According to PET-OMAD-S (machine-learned potential), the (110) ordered MgZr₀.₅Ti₀.₅ surface (P4mm) (thickness t = 8.4 Å) has a surface energy of 1.22 J/m².
At the LDA level, the (010) Y₄CuIn surface (P2₁/m) (thickness t = 7.0 Å) (remark: doubtful: it includes the strain energy of another functional's geometry) shows a surface energy of 1.33 J/m².
According to HSE, the (010) surface of TlInF3 (C2/m) (8.7 Å film) (remark: doubtful: it includes the strain energy of another functional's geometry) has a surface energy of 0.21 J/m².
According to LDA+U, the (100) VBiO₃ surface (Pnma) (thickness t = 11.2 Å) (remark: doubtful: it includes the strain energy of another functional's geometry) has a surface energy of 1.57 J/m².
According to r2SCAN+SOC, the (100) surface of NbPt2 (Immm) (5.6 Å film) has a surface energy of 2.36 J/m².
According to MS-PBEl, the (010) B19′ TiPd surface (thickness t = 6.8 Å) (remark: doubtful: it includes the strain energy of another functional's geometry) has a surface energy of 1.94 J/m².
According to CHGNet 0.3.0 (machine-learned potential), the (100) EuCoO₃ perovskite surface (thickness t = 10.6 Å) has a surface energy of 0.48 J/m².
According to optPBE-vdW, the (110) NbPt₄Pd₂ surface (C2/m) (thickness t = 10.7 Å) (remark: doubtful: it includes the strain energy of another functional's geometry) has a surface energy of 1.93 J/m².
According to r²SCAN, the (101̄0) Mn₂Rh₃Sb surface (P3̄m1) (thickness t = 15.0 Å) (remark: doubtful: it includes the strain energy of another functional's geometry) has a surface energy of 1.75 J/m².
At the PBEsol+D3 level, the (100) GaAlNAs surface (Pmn2₁) (thickness t = 8.7 Å) (remark: doubtful: it includes the strain energy of another functional's geometry) shows a surface energy of 0.93 J/m².
According to HSE, the (112̄0) Ti₃WRu₄ surface (R3̄m) (thickness t = 6.5 Å) (remark: doubtful: it includes the strain energy of another functional's geometry) has a surface energy of 2.63 J/m².
According to r2SCAN+rVV10, the (110) surface of CaIr2Sn2 (P4/nmm) (8.7 Å film) (remark: doubtful: it includes the strain energy of another functional's geometry) has a surface energy of 1.30 J/m².